DFT results

Compound; Symmetry; Case; Functional; Remark; Result
BaPd3Ga2; P6/mmm; neutral Ba vacancy, 36-atom cell; r²SCAN; -; "average nearest-neighbor outward relaxation at the defect site -0.029 Å; maximum change in position of a host atom 0.532 Å"
MgPt6Bi; P4/mmm; point defect Bi_{Pt}^{×} (next to 4 Bi and 8 Pt), 32-atom cell; r²SCAN; -; "average nearest-neighbor outward relaxation at the defect site 0.063 Å; maximum change in position of a host atom 0.168 Å"
Ba2NbN3; C2/c; point defect v_{Nb}^{×}, 24-atom cell; r²SCAN; -; "average nearest-neighbor outward relaxation at the defect site 0.384 Å; maximum change in position of a host atom 0.632 Å"
CrFe5Al4; P4/mmm; point defect v_{Al}^{×} (8-fold site), 40-atom cell; GGA-PBEsol; -; "average nearest-neighbor outward relaxation at the defect site -0.172 Å; maximum change in position of a host atom 0.217 Å"
LaBiRu2O6; R3; point defect v_{Ru}^{×} (site 2 of 2), 30-atom cell; r²SCAN; -; "average nearest-neighbor outward relaxation at the defect site 0.101 Å; maximum change in position of a host atom 0.977 Å"
Sc2ZnAl3; Pmm2; point defect v_{Zn}^{×}, 36-atom cell; r²SCAN; -; "average nearest-neighbor outward relaxation at the defect site -0.097 Å; maximum change in position of a host atom 0.197 Å"
Pt3Ni5Ge5Si3; Cm; point defect v_{Ge}^{×} (site 2 of 4), 32-atom cell; r²SCAN; -; "average nearest-neighbor outward relaxation at the defect site 0.056 Å; maximum change in position of a host atom 0.140 Å"
Sc4SnC2Se; P-6m2; point defect Sn_{Se}^{×}, 32-atom cell; r²SCAN; -; "average nearest-neighbor outward relaxation at the defect site 0.126 Å; maximum change in position of a host atom 0.146 Å"
Ta3W2Mo3; R-3m; point defect v_{Ta}^{×}, 32-atom cell; r²SCAN; -; "average nearest-neighbor outward relaxation at the defect site -0.053 Å; maximum change in position of a host atom 0.058 Å"
Ba2CaPt7B2; C2/m; point defect v_{B}^{×}, 36-atom cell; r²SCAN; -; "average nearest-neighbor outward relaxation at the defect site -0.005 Å; maximum change in position of a host atom 0.141 Å"
CuIn3As2Se2; P-4m2; point defect v_{As}^{×}, 32-atom cell; r²SCAN; -; "average nearest-neighbor outward relaxation at the defect site -0.309 Å; maximum change in position of a host atom 0.316 Å"
Hf3Pt2NiAl3; P31m; point defect Ni_{Pt}^{×}, 27-atom cell; r²SCAN; -; "average nearest-neighbor outward relaxation at the defect site -0.054 Å; maximum change in position of a host atom 0.081 Å"
BaScB2O6; R-3; point defect Sc_{Ba}^{×}, 40-atom cell; r²SCAN; -; "average nearest-neighbor outward relaxation at the defect site -0.109 Å; maximum change in position of a host atom 0.622 Å"
Ir3Al4; R-3m; point defect Al_{Ir}^{×} (11-fold site), 28-atom cell; r²SCAN; -; "average nearest-neighbor outward relaxation at the defect site 0.075 Å; maximum change in position of a host atom 0.302 Å"
NaYO2; C2/c; neutral O vacancy (6-fold site), 32-atom cell; r²SCAN; -; "average nearest-neighbor outward relaxation at the defect site 0.042 Å; maximum change in position of a host atom 0.064 Å"
MnCu14Zn; Amm2; neutral Cu vacancy (site 2 of 7), 48-atom cell; r²SCAN; -; "average nearest-neighbor outward relaxation at the defect site -0.023 Å; maximum change in position of a host atom 0.037 Å"
Co4Ga3Sn; R-3m; neutral Co vacancy (next to 6 Co, 7 Ga and 1 Sn), 32-atom cell; r²SCAN; doubtful; "average nearest-neighbor outward relaxation at the defect site -0.016 Å; maximum change in position of a host atom 0.182 Å"
HfTi2O6; Cm; point defect v_{Ti}^{×} (site 2 of 2), 36-atom cell; r²SCAN; -; "average nearest-neighbor outward relaxation at the defect site 0.207 Å; maximum change in position of a host atom 0.409 Å"
InGa5Sb6; P3m1; point defect In_{Ga}^{×} (site 1 of 5), 48-atom cell; r²SCAN; -; "average nearest-neighbor outward relaxation at the defect site 0.117 Å; maximum change in position of a host atom 0.181 Å"
Pb5SSe3Te; Cm; neutral Pb-on-Se antisite (site 3 of 3), 30-atom cell; r²SCAN; -; "average nearest-neighbor outward relaxation at the defect site 0.097 Å; maximum change in position of a host atom 0.149 Å"
InGa3N2As2; Cmm2; point defect v_{Ga}^{×} (site 2 of 2), 32-atom cell; r²SCAN; doubtful: the result may have an error that comes from the set-up or the analysis; average nearest-neighbor outward relaxation at the defect site 0.309 Å
Sr3Ca5; R-3m; neutral Ca vacancy (site 1 of 3), 32-atom cell; r²SCAN; -; "average nearest-neighbor outward relaxation at the defect site -0.003 Å; maximum change in position of a host atom 0.034 Å"
Ga7P4As3; Cm; point defect As_{P}^{×} (site 2 of 4), 42-atom cell; r²SCAN; -; "average nearest-neighbor outward relaxation at the defect site 0.061 Å; maximum change in position of a host atom 0.067 Å"
Ti8Sn; I4/mmm; point defect Sn_{Ti}^{×} (next to 1 Sn and 11 Ti), 27-atom cell; r²SCAN; -; "average nearest-neighbor outward relaxation at the defect site 0.034 Å; maximum change in position of a host atom 0.095 Å"
In3AlAs4; Pm; neutral Al vacancy (site 1 of 2), 32-atom cell; GGA-PBEsol; -; "average nearest-neighbor outward relaxation at the defect site -0.186 Å; maximum change in position of a host atom 0.433 Å"
W3Mo; C2/m; point defect v_{W}^{×} (site 3 of 3), 32-atom cell; r²SCAN; -; "average nearest-neighbor outward relaxation at the defect site -0.016 Å; maximum change in position of a host atom 0.038 Å"
Mg2Zn6S7Se; Cm; point defect v_{Mg}^{×} (site 2 of 2), 32-atom cell; r²SCAN; -; "average nearest-neighbor outward relaxation at the defect site 0.004 Å; maximum change in position of a host atom 0.155 Å"
Li2US3; C2/m; neutral Li vacancy (site 3 of 3), 36-atom cell; GGA-PBEsol; -; "average nearest-neighbor outward relaxation at the defect site 0.061 Å; maximum change in position of a host atom 0.079 Å"
Hf4MoPd3; P4/mmm; neutral Hf-on-Mo antisite, 32-atom cell; r²SCAN; -; "average nearest-neighbor outward relaxation at the defect site 0.089 Å; maximum change in position of a host atom 0.198 Å"
Ca2MnSbO6; C2/m; point defect v_{O}^{×} (3-fold site), 40-atom cell; HSE; not the ground state; "average nearest-neighbor outward relaxation at the defect site 0.012 Å; maximum change in position of a host atom 0.179 Å"
GaAl7As4Sb4; R3m; point defect v_{Sb}^{×} (site 2 of 4), 48-atom cell; GGA-PBEsol; -; "average nearest-neighbor outward relaxation at the defect site -0.696 Å; maximum change in position of a host atom 1.409 Å"
TiV2MoN4; P3m1; neutral V vacancy (site 1 of 2), 32-atom cell; r²SCAN; -; "average nearest-neighbor outward relaxation at the defect site 0.105 Å; maximum change in position of a host atom 0.274 Å"